A Zn atom (bonded to 4 O; 3.32 Å from the defect) at an O vacancy with one H 3.4 Å away (charge +1; as H on metal; the missing O was bonded to 2 Ga and 1 Zn; the metals nearest to the vacant site are Ga at 1.7 Å, Ga at 2.0 Å, Zn at 2.1 Å, Ga at 3.3 Å and Zn at 3.4 Å) in amorphous Ga-Zn-O with Ga:Zn = 2:1 was studied in r²SCAN (remark: not checked against measurements; a learned potential made the glass; without the cell's charged background, about 0.2 eV higher per unit of positive charge; with the core hole its sign may differ), where its initial-state Zn 1s binding energy relative to the average for zinc in the defect-free film equals -0.26 eV and its initial-state zinc 1s core-electron binding energy minus that of the same atom without the defect equals -0.04 eV.
the dissociation of adsorbed HCOOH into adsorbed CHOH and O on Ru(0001) with 1.3 preadsorbed Cp ligands per nm² (1.59 nm² cell) was studied in harmonic transition-state theory on rev-vdW-DF2 (remark: this method missed its lab check on clean surfaces' barriers; any barrier to entering the layer is left out), where its log10 of the reactive sticking probability at 300 °C, assuming no blocking by the layer equals -4.2.
Fe_Ga near the a-Al₂O₃/a-InGa₃Zn₂O₈ interface (0.4 Å into the amorphous InGa3Zn2O8 from interface 1, at a site bonded to 4 O) was studied in TASK (remark: one site in one model; shallow levels aren't counted; includes a wider rearrangement of the stack), where its q(EF = E_VBM), a-InGa₃Zn₂O₈ equals 3 e and its stable charge state with the Fermi level at the conduction band minimum of a-InGa₃Zn₂O₈ equals 0.00 e.
Within RPBE on r²SCAN geometries, a struck N lattice atom in GaN in P6₃mc, No. 186 (wurtzite structure, bonded to 4 Ga, 192-atom cell at 0 K, kicked about 3° off [000-1], 3° from pointing at a bonded neighbour, on a line that passes 0.1 Å from the Ga atom 1.9 Å ahead, one trajectory after a recoil of 74 eV) (remark: not checked against measurements) is found to have a stored energy E_stored of the displacement damage after structural relaxation of 7.71 eV.
Within harmonic transition-state theory on rev-vdW-DF2, the elementary step Rh(CH₂CHCH₂)₃* → Rh(CH₂CHCH₂)₂(CH₂CHCH)* + H* on NH-covered Rh(111) with 3.8 preadsorbed NH per nm² (1.57 nm² cell) (remark: this method missed its lab check on clean surfaces' barriers; may be too fast, as any rise to the separated fragments isn't counted) is found to have a log₁₀ of the forward rate constant kf (s⁻¹) at 200 °C of 4.9, a log₁₀ of the forward rate constant kf (s⁻¹) at 300 °C of 6.4 and a log₁₀ of the forward rate constant kf (s⁻¹) at 400 °C of 7.5.
Within r²SCAN+rVV10, the reaction Al* + F* + CF3COOH(g) → Al(CF3COO)* + HF(g) at the added Al atom (originally bonded to 5 F) on AlF₃/α-AlF₃(011̄2) with one AlF₃ unit added (1.92 nm² cell) (remark: not checked against measurements; a state may be metastable) is found to have a reaction energy of the ligand's uptake of -0.20 eV.
Within RPBE//rev-vdW-DF2, the reaction Co(tmeda)Cl2* → Co(CH3N(CH2)CH2CH2N(CH3)CH3)Cl2* + H* on Si-terminated CoSi2(111) precovered with 8.1 H per nm² (1.49 nm² cell, tmeda: tetramethylethylenediamine) (remark: the layer has a lower arrangement that the search missed; the barrier may be far too high, as the path may not begin at the reactant's lowest pose) is found to have a transition-state energy relative to the gas-phase reactant of 2.03 eV.
Within r²SCAN, an O atom (bonded to 4 In; to 3 In without the defect; 3.92 Å from the defect) at an O vacancy (charge 0; the missing O was bonded to 3 In and 1 Zn; nearest metals Zn at 1.8 Å, In at 1.8 Å, In at 2.5 Å, In at 2.7 Å and Zn at 3.8 Å) in amorphous In-Zn-O with In:Zn = 2:1 (remark: such values missed their lab check; a learned potential made the glass) is found to have a C_Q (e²qQ/h) of ¹⁷O of 2.20 MHz and an asymmetry parameter η of the electric field gradient tensor of 0.28.
Within B3LYP-D4/C-PCM with 12 explicit outer waters, the [Cu(C₆H₁₅NO₃)(H₂O)]²⁺ complex in water (trigonal bipyramidal, doublet, ligand bound by 3 alcohol OH and 1 amine N, protonated at coordinated alcohol O ×3; ligand, in any protonation state: triethanolamine) is found to have a Cu–N(ligand amine) distance (mean) of 2.030 Å, a mean bond length from Cu to the ligand's alcohol OH of 2.097 Å, an average Cu–O distance to the coordinated water molecules of 1.956 Å, a number of solute–H···OH₂ hydrogen bonds to the outer waters of 5 and a no. of H-bonds accepted from outer H₂O of 3.
Within scalar-relativistic LDA, an isolated neutral Lu–Ta atom pair (lowest electronic state found, relative to the separate atoms) (remark: not checked against measurements; lacks spin-orbit coupling, which matters here) is found to have an interatomic potential at 1.1 Å of 149.9 eV, an interatomic potential at 1.2 Å of 91.28 eV, an interatomic potential at 1.3 Å of 56.00 eV, an interatomic potential at 1.4 Å of 33.69 eV, an interatomic potential at 1.5 Å of 19.42 eV and an interatomic potential at 1.6 Å of 10.54 eV.
Within PW6B95-D3(BJ)//ωB97X-D3(BJ), the reactant adduct in the vapor-phase protolysis step RuCl₂(CO)₃ + HI → RuClI(CO)₃ + HCl (singlet) (remark: not checked against measurements) is found to have an enthalpy relative to the separated reactants at 298 K of -61.5 kJ mol⁻¹.
Within ωB97M-V/SMD//B3LYP-D4 with 12 explicit outer waters, the aqueous equilibrium [Sb(OH)6]⁻ + C6H8O7 ⇌ [Sb(C6H5O7)(OH)3]⁻ + 3 H2O (ligand, in any protonation state: citrate) (remark: not checked against measurements, and ωB97M-V/SMD's mean absolute error on binding constants is 2.5 log units) is found to have a log K value for the reaction at 25 °C of 6.8 and a ΔrG° at 25 °C of -39.0 kJ mol⁻¹.